Calculated properties

Calculations on the reaction CH3Cl(g) → CH3* + Cl* (dissociative adsorption; CH3 goes to the C atom and Cl to the Si atom) at an atom of a step's edge and a top atom bonded to it (bare Si and bare C) on otherwise hydrogen-terminated 4H-SiC(000-1) surface with steps one bilayer high (2.62 nm² supercell) with r2SCAN+rVV10 yield a formed C-C bond length in the final state (FS) of 1.55 Å and a product-state bond length of the newly formed Cl–Si bond of 2.12 Å.